Relaxed structures from a DFT study of interstitial P in GaAlSb2 (P-4m2)

They can include metastable forms and reference structures, such as a clean host or a free molecule. Learned potentials proposed many of the starting structures, and made any amorphous part.

A periodic cell (Al12Ga12PSb24, charge -3), relaxed in r2SCAN+rVV10 with forces of up to 0.28 eV/Å left:
49
Lattice="-4.3383 -8.6766 -6.1288 4.3383 -8.6766 6.1288 -8.6766 4.3383 6.1288" pbc="T T T"
Ga -4.314 -8.739 -5.89
P -3.736 -8.689 -3.616
Al -2.439 -10.583 -3.268
Al -2.454 -6.765 -3.294
Al -6.347 -6.458 -3.225
Sb -2.278 -12.741 -1.659
Sb -6.285 -8.686 -1.692
Sb -2.237 -4.589 -1.72
Sb -6.509 -4.386 -1.529
Sb -1.785 -8.643 -1.323
Ga -8.502 -8.656 -0.077
Ga -4.112 -8.679 -0.054
Ga -4.288 -4.365 -0.053
Ga -4.317 -13.004 0.031
Ga -8.672 -4.354 0.003
Ga 0.182 -8.692 0.314
Sb -0.107 -14.756 1.095
Sb -0.13 -2.665 1.156
Sb -8.753 -6.511 1.529
Sb -4.33 -6.502 1.514
Sb -4.34 -2.219 1.505
Sb -4.343 -10.822 1.56
Sb -8.764 -2.203 1.552
Sb 0.087 -10.816 1.721
Sb 0.099 -6.554 1.71
Al -2.056 -2.255 2.92
Al -6.524 -6.439 3.027
Al -6.527 -2.215 3.042
Al -2.178 -10.857 3.122
Al -6.518 -10.835 3.126
Al -2.179 -6.497 3.111
Al 2.245 -10.895 3.234
Al 2.263 -6.408 3.229
Sb -6.523 -8.585 4.57
Sb -2.164 -4.313 4.637
Sb -6.451 -0.081 4.593
Sb -6.557 -13.016 4.664
Sb -2.209 -8.674 4.658
Sb 2.242 -8.658 4.717
Sb -6.487 -4.336 4.674
Ga -8.794 -8.233 5.945
Ga -8.767 -0.462 5.917
Ga -4.398 -8.687 6.184
Ga -0.003 -8.68 6.16
Ga -4.312 -4.315 6.181
Sb -4.341 -6.5 7.703
Sb 0.002 -6.51 7.693
Sb -4.327 -2.119 7.676
Al -2.172 -6.524 9.256

A periodic cell (Al12Ga12PSb24, charge -1), relaxed in r2SCAN+rVV10 with forces of up to 0.14 eV/Å left:
49
Lattice="-4.3383 -8.6766 -6.1288 4.3383 -8.6766 6.1288 -8.6766 4.3383 6.1288" pbc="T T T"
P -4.376 -7.777 -4.109
Al -6.36 -6.724 -3.162
Al -2.404 -6.6 -3.18
Al -2.273 -10.798 -3.074
Sb -2.258 -12.997 -1.629
Sb -6.601 -8.774 -1.456
Sb -2.183 -8.662 -1.493
Sb -6.551 -4.511 -1.548
Sb -2.128 -4.438 -1.542
Ga -4.33 -4.369 -0.068
Ga -0.062 -0.131 -0.053
Ga -4.376 -8.741 0.004
Ga -8.667 -4.374 0.035
Ga -0.037 -4.403 0.029
Sb -4.324 -10.913 1.518
Sb 0.014 -10.688 1.463
Sb -4.331 -6.524 1.474
Sb -0.08 -2.272 1.502
Sb -8.815 -2.212 1.541
Sb -4.404 -2.236 1.514
Sb -8.749 -6.539 1.556
Sb -0.005 -6.511 1.558
Sb -0.024 -13.825 1.85
Al -6.503 -10.904 3.045
Al -6.5 -6.466 2.978
Al -6.591 -2.169 3.045
Al -2.138 -10.985 3.051
Al -2.202 -6.601 3.075
Al 2.157 -6.567 3.09
Al -2.231 -2.241 3.086
Sb -6.412 -8.651 4.45
Sb -6.517 -13.035 4.626
Sb -2.199 -8.794 4.593
Sb 2.114 -8.745 4.595
Sb -2.181 -4.425 4.61
Sb -6.524 -4.339 4.575
Sb -6.536 -0.03 4.63
Ga -8.661 -8.34 5.727
Ga -4.36 -8.734 6.142
Ga -0.042 -8.742 6.137
Ga -4.358 -4.394 6.121
Ga 0.002 -4.409 6.145
Ga -8.689 -4.221 6.096
Ga -4.396 -0.059 6.204
Sb -4.32 -6.557 7.651
Sb 0.062 -6.585 7.656
Sb -4.365 -2.248 7.68
Al -6.507 -6.59 9.185
Al -2.131 -6.537 9.21

A periodic cell (Al12Ga12PSb24, charge +1), relaxed in r2SCAN+rVV10:
49
Lattice="-4.3383 -8.6766 -6.1288 4.3383 -8.6766 6.1288 -8.6766 4.3383 6.1288" pbc="T T T"
P -3.364 -8.675 -3.679
Al -6.565 -6.492 -3.023
Sb -2.218 -12.96 -1.536
Sb -6.475 -8.693 -1.544
Sb -2.208 -4.38 -1.54
Sb -6.531 -4.333 -1.499
Sb -2.23 -8.668 -1.305
Ga -8.643 -8.691 -0.016
Ga -4.358 -4.359 0.006
Ga -8.7 -4.327 0.027
Ga -4.442 -8.705 0.148
Sb -0.099 -15.049 1.501
Sb -0.043 -10.833 1.531
Sb -8.658 -6.517 1.497
Sb -0.04 -6.497 1.542
Sb -0.116 -2.324 1.513
Sb -4.352 -2.196 1.512
Sb -8.662 -2.146 1.505
Sb -4.39 -10.893 1.598
Sb -4.367 -6.487 1.564
Al -10.822 -6.465 2.998
Al -10.814 -2.191 3.009
Al -6.569 -10.865 3.096
Al 2.142 -10.854 3.088
Al -2.202 -10.849 3.098
Al -6.531 -6.49 3.078
Al -2.202 -6.511 3.095
Al 2.154 -6.483 3.082
Al -6.505 -2.17 3.053
Al -2.237 -2.222 3.11
Sb -6.523 -13.018 4.63
Sb -6.476 -8.669 4.579
Sb -2.168 -8.677 4.616
Sb 2.127 -8.666 4.613
Sb -2.197 -4.366 4.649
Sb -6.48 -4.328 4.6
Sb -6.462 -0.005 4.573
Ga -8.668 -8.539 6.006
Ga -8.657 -0.122 6.009
Ga 4.316 -8.695 6.111
Ga -4.335 -8.649 6.138
Ga -0.02 -8.686 6.161
Ga -4.352 -4.352 6.18
Ga -8.575 -4.322 6.168
Ga -0.024 -4.337 6.155
Sb -4.369 -6.514 7.686
Sb -0.026 -6.51 7.657
Sb -4.369 -2.162 7.658
Al -2.189 -6.495 9.203

A periodic cell (Al12Ga12PSb24, charge -2, atomic moments summing to 0.5 μB), relaxed in r2SCAN+rVV10 with forces of up to 0.25 eV/Å left:
49
Lattice="-4.3383 -8.6766 -6.1288 4.3383 -8.6766 6.1288 -8.6766 4.3383 6.1288" pbc="T T T"
Ga -4.295 -8.713 -5.978
P -3.664 -8.764 -3.733
Al -2.364 -6.791 -3.259
Al -2.367 -10.654 -3.243
Al -6.385 -6.473 -3.189
Sb -6.339 -8.694 -1.659
Sb -2.217 -4.585 -1.683
Sb -2.231 -12.8 -1.606
Sb -6.493 -4.373 -1.543
Sb -1.891 -8.698 -1.317
Ga -0.077 -12.589 -0.101
Ga -8.528 -8.663 -0.059
Ga -4.325 -12.998 0.019
Ga -4.199 -8.69 -0.016
Ga -8.657 -4.352 -0.013
Ga -4.292 -4.377 -0.045
Ga 0.151 -8.582 0.264
Sb -0.088 -14.801 1.184
Sb -0.18 -2.611 1.257
Sb -8.728 -6.51 1.51
Sb -4.346 -6.508 1.524
Sb -8.734 -2.202 1.528
Sb -4.353 -2.216 1.489
Sb -4.347 -10.833 1.567
Sb 0.079 -10.72 1.68
Sb 0.085 -6.467 1.706
Al -6.533 -6.456 3.047
Al -2.137 -2.259 2.982
Al -6.521 -2.21 3.029
Al -6.522 -10.833 3.118
Al -2.168 -10.843 3.105
Al -2.192 -6.491 3.109
Al 2.235 -10.907 3.211
Al 2.269 -6.426 3.212
Sb -6.529 -13.019 4.633
Sb -2.193 -8.671 4.646
Sb -6.528 -8.603 4.589
Sb -6.424 -0.058 4.564
Sb 2.238 -8.673 4.695
Sb -6.506 -4.325 4.658
Sb -2.191 -4.33 4.656
Ga -8.699 -0.368 5.908
Ga 0.006 -8.68 6.15
Ga -4.382 -8.686 6.165
Ga -4.345 -4.336 6.187
Sb -4.346 -6.518 7.697
Sb 0.011 -6.507 7.668
Sb -4.327 -2.134 7.666
Al -2.161 -6.512 9.218

A periodic cell (Al12Ga12PSb24, atomic moments summing to 0.5 μB), relaxed in r2SCAN+rVV10 with forces of up to 0.15 eV/Å left:
49
Lattice="-4.3383 -8.6766 -6.1288 4.3383 -8.6766 6.1288 -8.6766 4.3383 6.1288" pbc="T T T"
Al -6.479 -6.507 -3.105
P -3.089 -8.793 -2.934
Sb -2.234 -4.569 -1.65
Sb -2.239 -12.816 -1.601
Sb -6.399 -8.704 -1.586
Sb -6.501 -4.36 -1.55
Sb -2.211 -8.247 -0.717
Ga -8.679 -4.353 -0.054
Ga -4.358 -12.99 -0.003
Ga -4.338 -4.379 -0.016
Ga -4.568 -8.631 0.349
Sb -0.119 -15.076 1.309
Sb -0.133 -2.348 1.302
Sb -8.634 -6.552 1.408
Sb -8.649 -2.186 1.45
Sb -4.315 -2.19 1.481
Sb -4.401 -10.909 1.636
Sb -0.006 -10.888 1.564
Sb 0.024 -6.422 1.623
Sb -4.465 -6.387 1.708
Al -10.903 -6.528 2.709
Al -10.933 -2.32 2.74
Al -6.495 -2.173 3.01
Al -2.142 -2.222 3.028
Al -6.59 -10.882 3.121
Al 2.161 -10.935 3.098
Al -2.181 -10.848 3.091
Al -2.193 -6.482 3.101
Al 2.194 -6.406 3.127
Al -6.642 -6.461 3.156
Sb 2.138 -8.682 4.542
Sb -6.482 -0.025 4.544
Sb -6.563 -13.054 4.625
Sb -6.533 -8.672 4.592
Sb -2.175 -8.668 4.598
Sb -6.541 -4.286 4.629
Sb -2.207 -4.329 4.64
Ga -8.761 -8.557 6.003
Ga -8.731 -0.154 5.951
Ga -4.265 -0.048 6.022
Ga -4.352 -8.671 6.106
Ga 0.005 -8.676 6.117
Ga 4.259 -8.713 6.118
Ga -4.379 -4.341 6.165
Ga -8.485 -4.305 6.36
Sb 0.005 -6.502 7.633
Sb -4.365 -2.152 7.644
Sb -4.369 -6.529 7.654
Al -2.178 -6.511 9.168

A periodic cell (Al12Ga12PSb24, charge +1), relaxed in r2SCAN+rVV10 with forces of up to 0.27 eV/Å left:
49
Lattice="-4.3383 -8.6766 -6.1288 4.3383 -8.6766 6.1288 -8.6766 4.3383 6.1288" pbc="T T T"
Al -6.413 -6.58 -3.024
Al -2.246 -10.756 -2.928
Sb -1.754 -8.444 -1.706
Sb -6.555 -4.366 -1.583
Sb -6.755 -8.795 -1.479
Sb -2.165 -4.271 -1.513
Sb -2.195 -12.968 -1.441
P -4.794 -10.231 -0.672
Ga -3.796 -8.241 -0.174
Ga -4.38 -4.358 -0.068
Ga -0.012 -13.005 0.043
Ga -8.689 -4.361 0.006
Ga -0.02 -4.296 0.047
Ga -0.022 -0.019 0.049
Sb -8.575 -2.125 1.411
Sb 0.062 -15.187 1.541
Sb 0.001 -10.818 1.519
Sb 0.013 -6.468 1.537
Sb -4.349 -2.269 1.498
Sb -8.761 -6.5 1.579
Sb -4.37 -6.447 1.559
Sb -0.023 -2.144 1.599
Sb -4.537 -11.183 1.663
Al -10.7 -1.967 2.935
Al -2.204 -10.841 3.004
Al -2.158 -6.521 3.047
Al 2.168 -10.788 3.082
Al -6.575 -6.572 3.07
Al 2.126 -6.45 3.137
Al -2.219 -2.272 3.084
Al -6.493 -2.197 3.063
Al -6.685 -10.899 3.187
Sb -2.155 -8.689 4.543
Sb -6.526 -8.699 4.635
Sb 2.171 -8.639 4.63
Sb -6.402 -4.381 4.575
Sb -6.562 -0.04 4.624
Sb -6.544 -13.088 4.652
Sb -2.143 -4.427 4.653
Ga -0.004 -8.815 6.111
Ga -4.293 -8.64 6.063
Ga -0.005 -4.635 6.219
Ga -4.297 -4.397 6.156
Ga -8.476 -4.291 6.175
Ga -4.505 -0.025 6.28
Sb 0.039 -6.764 7.744
Sb -4.333 -6.542 7.668
Sb -4.42 -2.234 7.69
Al -2.171 -6.562 9.22

A periodic cell (Al12Ga12PSb24, charge +1), relaxed in r2SCAN+rVV10 with forces of up to 0.25 eV/Å left:
49
Lattice="-4.3383 -8.6766 -6.1288 4.3383 -8.6766 6.1288 -8.6766 4.3383 6.1288" pbc="T T T"
Al -6.527 -6.502 -3.056
Al -2.484 -11.294 -2.945
Sb -6.466 -4.29 -1.596
Sb -6.562 -8.661 -1.504
Sb -2.1 -8.503 -1.529
Sb -2.206 -4.335 -1.546
Sb -2.35 -13.29 -1.318
Ga -8.666 -4.094 -0.156
Ga -0.059 -12.954 -0.029
Ga -4.368 -8.785 -0.026
Ga -4.353 -4.365 -0.002
Ga -0.068 -4.339 0.016
Sb -8.474 -6.293 1.274
Sb -0.039 -15.135 1.501
Sb -4.353 -10.894 1.541
Sb -0.021 -10.779 1.465
Sb -4.265 -6.566 1.463
Sb -4.349 -2.199 1.517
Sb -8.668 -2.055 1.492
Sb -0.062 -2.129 1.482
Sb -0.001 -6.432 1.608
Al 2.138 -10.859 3.033
Al -2.153 -10.787 3.033
Al -6.438 -6.424 3.035
Al -10.859 -2.085 2.965
Al -6.525 -10.761 3.062
Al 2.149 -6.602 3.119
Al -2.179 -6.491 3.101
Al -2.207 -2.157 3.09
Al -6.51 -2.11 3.054
P -9.173 -5.967 3.699
Sb -6.542 -12.948 4.561
Sb 2.143 -8.754 4.627
Sb -2.201 -8.656 4.61
Sb -6.556 -8.597 4.58
Sb -2.216 -4.322 4.63
Sb -6.466 -4.245 4.596
Sb -6.596 0.026 4.626
Ga -8.678 -12.945 6.113
Ga -0.036 -8.707 6.14
Ga -4.381 -8.567 6.111
Ga -4.441 0.023 6.147
Ga -8.604 -4.201 6.181
Ga -4.356 -4.226 6.16
Ga -0.176 -4.454 6.284
Sb -4.366 -6.419 7.639
Sb -4.376 -2.091 7.711
Sb -0.072 -6.612 7.752
Al -2.248 -6.494 9.236

A periodic cell (Al12Ga12PSb24, atomic moments summing to 0.5 μB), relaxed in r2SCAN+rVV10 with forces of up to 0.19 eV/Å left:
49
Lattice="-4.3383 -8.6766 -6.1288 4.3383 -8.6766 6.1288 -8.6766 4.3383 6.1288" pbc="T T T"
P -4.371 -7.677 -4.091
Al -2.271 -10.865 -3.084
Al -6.419 -6.74 -3.075
Al -2.309 -6.707 -3.128
Sb -2.233 -13.038 -1.594
Sb -6.564 -4.482 -1.559
Sb -2.181 -4.439 -1.599
Sb -2.183 -8.749 -1.469
Sb -6.612 -8.818 -1.442
Ga -4.358 -4.392 -0.072
Ga -4.388 -8.744 0.014
Ga -8.692 -4.401 0.019
Ga -0.043 -4.399 -0.021
Ga -0.043 -0.098 -0.037
Sb -4.338 -10.911 1.525
Sb 0 -10.642 1.461
Sb -4.339 -6.532 1.473
Sb -0.016 -6.486 1.543
Sb -0.086 -2.264 1.484
Sb -8.784 -2.226 1.512
Sb -4.391 -2.246 1.493
Sb -8.749 -6.552 1.55
Sb -0.003 -13.776 1.928
Al -6.519 -10.896 3.047
Al -6.506 -6.471 2.978
Al -6.57 -2.18 3.031
Al -2.156 -10.944 3.051
Al -2.204 -6.593 3.067
Al 2.153 -6.579 3.079
Al -2.231 -2.261 3.071
Sb -6.406 -8.65 4.458
Sb -6.527 -13.03 4.619
Sb -2.192 -8.773 4.599
Sb 2.123 -8.738 4.613
Sb -2.168 -4.427 4.609
Sb -6.507 -4.341 4.563
Sb -6.54 -0.033 4.602
Ga -8.63 -8.319 5.761
Ga -4.354 -8.723 6.137
Ga -0.039 -8.741 6.139
Ga -4.347 -4.387 6.112
Ga 0.004 -4.405 6.149
Ga -8.662 -4.188 6.077
Ga -4.424 -0.064 6.197
Sb -4.32 -6.547 7.641
Sb 0.059 -6.582 7.658
Sb -4.369 -2.248 7.673
Al -6.507 -6.553 9.166
Al -2.14 -6.532 9.206

A periodic cell (Al12Ga12PSb24, charge +1), relaxed in r2SCAN+rVV10 with forces of up to 0.10 eV/Å left:
49
Lattice="-4.3383 -8.6766 -6.1288 4.3383 -8.6766 6.1288 -8.6766 4.3383 6.1288" pbc="T T T"
Al -6.543 -6.574 -3.065
Al -2.197 -6.528 -3.069
Sb -2.131 -13.035 -1.562
Sb -6.555 -8.781 -1.563
Sb -2.131 -8.716 -1.571
Sb -6.546 -4.377 -1.55
Sb -2.192 -4.376 -1.507
Ga -4.329 -8.832 -0.134
Ga -0.012 -13.06 0.03
Ga -4.215 -13.018 0.016
Ga -8.695 -4.377 -0.003
Ga -4.374 -4.386 -0.033
Ga -0.022 -4.355 0.003
Sb -0.034 -15.223 1.535
Sb -4.384 -10.868 1.522
Sb -0.039 -10.866 1.502
Sb -4.451 -6.685 1.452
Sb -8.683 -6.563 1.48
Sb 0.005 -6.546 1.473
Sb -8.713 -2.207 1.504
Sb 0.031 -2.171 1.472
Sb -4.442 -2.074 1.47
P -3.334 -4.33 2.503
Al -10.831 -6.533 3.027
Al -2.172 -6.511 2.964
Al -2.122 -2.233 2.961
Al -6.548 -10.883 3.07
Al -2.19 -10.864 3.058
Al 2.091 -10.906 3.082
Al -6.559 -6.595 3.063
Al 2.132 -6.525 3.054
Al -6.572 -2.182 3.075
Sb -6.475 -4.39 4.546
Sb -6.509 -13.049 4.586
Sb -6.539 -8.731 4.618
Sb -2.221 -8.664 4.574
Sb 2.196 -8.704 4.556
Sb -6.536 -0.026 4.602
Sb -2.239 -4.415 4.841
Ga 0.007 -8.567 5.985
Ga -4.371 -8.712 6.131
Ga -8.639 -4.379 6.083
Ga -4.367 -0.059 6.113
Ga -4.468 -4.411 6.265
Sb -0.05 -6.522 7.631
Sb -4.406 -6.598 7.712
Sb -4.377 -2.187 7.672
Al -2.21 -6.542 9.195
Ga -4.333 -4.338 12.235

A periodic cell (Al12Ga12PSb24, charge +1), relaxed in r2SCAN+rVV10 with forces of up to 0.25 eV/Å left:
49
Lattice="-4.3383 -8.6766 -6.1288 4.3383 -8.6766 6.1288 -8.6766 4.3383 6.1288" pbc="T T T"
Al -6.493 -6.437 -3.085
Sb -6.505 -8.622 -1.583
Sb -2.087 -8.647 -1.613
Sb -6.518 -4.272 -1.572
Sb -2.174 -13.021 -1.529
Sb -2.157 -4.339 -1.538
Ga -4.286 -8.434 -0.176
Ga -8.701 -4.284 -0.058
Ga -8.646 -8.613 -0.034
Ga -4.341 -4.24 -0.042
Ga -0.142 -0.15 0.151
Sb -4.093 -10.648 1.232
Sb 0.12 -10.931 1.439
Sb -8.657 -2.117 1.448
Sb 0.02 -15.262 1.532
Sb 0.026 -6.564 1.499
Sb -8.681 -6.463 1.481
Sb -4.299 -6.401 1.474
Sb -4.328 -2.093 1.492
Sb -0.042 -2.305 1.617
Al -2.052 -10.78 3.001
Al -2.138 -6.461 3.031
Al -6.489 -6.448 2.952
Al -6.499 -2.195 3.017
Al -10.79 -2.132 3.014
Al -10.828 -6.521 3.056
Al 2.171 -6.516 3.068
Al -2.217 -2.176 3.099
Al -6.812 -11.241 3.218
P -4.754 -10.347 3.655
Sb 2.166 -8.681 4.613
Sb -6.398 -8.557 4.565
Sb -2.086 -8.599 4.567
Sb -6.501 -4.351 4.568
Sb -2.222 -4.335 4.613
Sb -6.496 -0.081 4.604
Sb -6.661 -13.28 4.794
Ga -8.665 -8.819 6.091
Ga 0.023 -8.578 6.137
Ga -8.651 -4.39 6.108
Ga -4.366 -4.349 6.139
Ga -0.054 -4.334 6.117
Ga -8.67 -0.055 6.123
Ga -4.223 -8.562 6.153
Sb -4.362 -2.132 7.594
Sb -4.301 -6.456 7.711
Sb -0.002 -6.441 7.688
Al -2.155 -6.597 9.229
Al -6.475 -6.512 9.213

A periodic cell (Al12Ga12PSb24, atomic moments summing to 0.4 μB), relaxed in r2SCAN+rVV10 with forces of up to 0.15 eV/Å left:
49
Lattice="-4.3383 -8.6766 -6.1288 4.3383 -8.6766 6.1288 -8.6766 4.3383 6.1288" pbc="T T T"
Al -6.507 -6.528 -3.127
Al -2.198 -10.821 -3.036
Sb -2.099 -4.505 -1.676
Sb -6.545 -4.386 -1.619
Sb -2.173 -12.984 -1.516
Sb -2.158 -8.68 -1.49
Sb -6.457 -8.559 -1.411
Ga -4.388 -4.796 -0.211
Ga -0.018 -12.997 0.031
Ga -4.364 -12.909 -0.032
Ga -8.687 -8.631 0.023
Ga -8.655 -4.379 -0.03
Ga -0.037 -0.001 0.009
Ga -4.295 -8.688 0.081
Ga -0.078 -4.287 0.078
Sb -3.364 -2.576 0.505
Sb 0.026 -15.19 1.506
Sb 0.018 -10.815 1.532
Sb -8.552 -2.217 1.468
Sb -4.329 -10.836 1.567
Sb -4.33 -6.607 1.637
Sb -8.7 -6.488 1.56
Sb -0.003 -6.482 1.553
Sb -0.106 -2.116 1.622
P -4.484 -1.165 2.305
Al -10.746 -2.311 2.945
Al 2.151 -10.856 3.123
Al -6.512 -10.828 3.098
Al -2.139 -10.819 3.088
Al -6.542 -6.495 3.113
Al -2.135 -6.479 3.14
Al -6.471 -2.081 3.137
Al -2.363 -1.991 3.157
Sb -6.528 -13 4.633
Sb -6.522 -8.664 4.644
Sb 2.136 -8.618 4.6
Sb -6.471 -4.302 4.605
Sb -2.225 -4.25 4.589
Sb -2.179 -8.674 4.668
Sb -6.584 0.065 4.717
Ga -8.651 -4.298 6.139
Ga -4.358 -8.662 6.181
Ga -0.036 -8.556 6.226
Ga -4.338 -4.341 6.178
Sb -0.027 -6.361 7.645
Sb -4.35 -6.496 7.705
Sb -4.317 -2.141 7.651
Al -2.17 -6.492 9.238
Al -6.485 -2.112 9.185

A periodic cell (Al12Ga12PSb24, atomic moments summing to 0.5 μB), relaxed in r2SCAN+rVV10 with forces of up to 0.17 eV/Å left:
49
Lattice="-4.3383 -8.6766 -6.1288 4.3383 -8.6766 6.1288 -8.6766 4.3383 6.1288" pbc="T T T"
Ga -4.356 -8.683 -6.065
Al -2.247 -6.512 -3.009
Al -6.477 -6.453 -2.788
Sb -2.069 -12.988 -1.618
Sb -2.135 -8.692 -1.488
Sb -2.171 -4.34 -1.484
Sb -6.371 -8.703 -1.362
Sb -6.449 -4.242 -1.41
Ga -4.311 -12.761 -0.281
Ga -8.653 -8.677 0.021
Ga -4.226 -8.71 0.139
Ga -0.07 -4.413 0.129
Ga -8.651 -4.278 0.053
Ga -4.288 -4.262 0.105
Sb -4.305 -10.924 1.548
Sb 0.115 -10.879 1.49
Sb -8.624 -6.479 1.514
Sb -4.36 -2.04 1.526
Sb -0.112 -15.182 1.578
Sb -0.013 -6.583 1.604
Sb -4.311 -6.482 1.55
Sb -8.709 -2.16 1.62
Sb 0.001 -2.182 1.554
P -4.226 1.359 2.892
Al -2.096 -10.973 2.96
Al -10.794 -6.461 3.026
Al -2.187 -2.022 3.038
Al -6.473 -10.85 3.102
Al -6.479 -6.5 3.096
Al -2.185 -6.524 3.109
Al -6.507 -2.126 3.126
Sb -2.298 -8.818 4.421
Sb 2.267 -8.733 4.51
Sb -2.214 -4.239 4.47
Sb -6.454 -8.68 4.63
Sb -6.433 -4.327 4.624
Sb -6.502 -12.959 4.692
Sb -6.6 -0.054 4.775
Ga -0.046 -8.883 5.745
Ga -8.643 -8.713 6.13
Ga -8.618 -4.35 6.129
Ga -4.283 -8.722 6.169
Ga -4.258 -4.34 6.16
Sb -0.374 -6.496 6.77
Sb -4.117 -6.533 7.664
Sb -4.283 -2.17 7.67
Al -6.354 -6.577 9.141
Al -6.468 -2.185 9.178
Al -2.047 -6.525 9.442

A periodic cell (Al24Ga24PSb48, charge -1), relaxed in r2SCAN+rVV10:
97
Lattice="8.6766 0 -12.2576 4.3383 13.0149 -6.1288 8.6766 4.3383 12.2576" pbc="T T T"
Sb 10.836 8.733 -13.8
Sb 10.794 13.024 -13.739
Sb 15.212 13.025 -13.735
Ga 13.006 8.693 -12.265
Ga 13.001 13.02 -12.266
Sb 8.681 6.782 -10.816
Sb 13.001 6.527 -10.735
Sb 13.004 10.859 -10.734
Sb 8.649 10.957 -10.693
Sb 17.365 15.216 -10.713
Sb 8.676 3.58 -10.404
P 8.667 1.006 -10.234
Al 6.685 2.072 -9.289
Al 10.66 2.094 -9.28
Al 6.55 6.464 -9.222
Al 10.812 6.477 -9.205
Al 10.84 10.85 -9.185
Al 15.171 10.869 -9.189
Sb 6.461 4.268 -7.672
Sb 10.877 4.28 -7.651
Sb 6.511 8.654 -7.688
Sb 10.833 8.664 -7.659
Sb 15.165 8.697 -7.655
Sb 10.815 13.042 -7.671
Sb 15.163 13.056 -7.667
Sb 6.468 13.031 -7.644
Ga 8.661 4.359 -6.181
Ga 12.978 13.083 -6.159
Ga 17.346 13.058 -6.162
Ga 4.32 0.06 -6.094
Ga 4.359 4.352 -6.092
Ga 12.985 4.392 -6.083
Ga 8.662 8.691 -6.133
Ga 12.994 8.706 -6.127
Ga 8.65 13.035 -6.139
Sb 12.958 10.914 -4.655
Sb 4.311 2.204 -4.578
Sb 8.66 2.196 -4.627
Sb 4.351 6.515 -4.613
Sb 8.666 6.512 -4.622
Sb 13.019 6.557 -4.57
Sb 4.332 10.704 -4.638
Sb 8.641 10.865 -4.611
Sb 17.345 10.888 -4.646
Sb 12.947 15.233 -4.604
Sb 17.344 15.217 -4.62
Al 15.138 10.945 -3.16
Al 6.501 2.199 -3.074
Al 10.828 2.204 -3.087
Al 6.508 6.532 -3.062
Al 10.827 6.544 -3.065
Al 15.203 6.548 -3.074
Al 6.473 10.872 -3.055
Al 10.815 10.88 -3.07
Al 19.532 10.939 -3.131
Al 15.149 15.245 -3.1
Al 19.531 15.228 -3.081
Sb 2.224 4.416 -1.661
Sb 15.109 8.784 -1.655
Sb 15.162 13.081 -1.565
Sb 6.484 4.363 -1.518
Sb 10.824 4.368 -1.531
Sb 15.182 4.384 -1.523
Sb 6.512 8.697 -1.517
Sb 10.844 8.71 -1.517
Sb 10.818 13.045 -1.519
Ga 17.349 9.121 -0.373
Ga 17.336 13.248 -0.062
Ga 4.298 4.364 -0.004
Ga 8.655 4.383 -0.002
Ga 12.998 4.373 -0.019
Ga 8.676 8.708 0.012
Ga 13.033 8.711 -0.004
Ga 8.673 13.021 0.05
Ga 13.006 13.045 -0.02
Sb 4.219 2.183 1.508
Sb 8.717 6.54 1.54
Sb 13.119 6.53 1.506
Sb 13.036 10.876 1.515
Sb 13.008 15.216 1.503
Sb 8.691 10.856 1.562
Al 6.409 2.201 3.058
Al 6.513 6.524 3.056
Al 10.927 6.544 3.055
Al 10.872 10.852 3.072
Al 10.856 15.224 3.067
Al 15.152 15.193 3.077
Sb 6.469 4.365 4.614
Sb 10.852 4.378 4.599
Sb 10.875 8.696 4.623
Sb 10.85 13.037 4.584
Ga 8.665 4.366 6.092
Ga 8.675 8.708 6.098
Ga 13.031 12.937 6.079
Ga 12.993 17.228 6.137
Sb 8.67 6.536 7.619
Al 10.812 6.511 9.183
